DFT results

With PBE, we obtain for Ti2CN (C2/m) (C2/m order) a N(E) within ~0.4 eV of EF of 0.312 states/eV per atom.